Calculated properties

formula & space group & case & method & result \\
\hline
ZrSiO$_{4}$ & I4$_{1}$/amd, No. 141 & H$_{i}$-H$_{i}$, q = 0, point group C2 & PBEsol at r2SCAN's lattice & H-H bond distance at the defect site 0.761 Å \\
CdTe & - & H$_{i}$-H$_{i}$, Q = 0 e, point symmetry -42m (D$_{2d}$) & PBEsol at r2SCAN's lattice & H–H bond length at the defect (64-site supercell, single k-point) 0.772 Å \\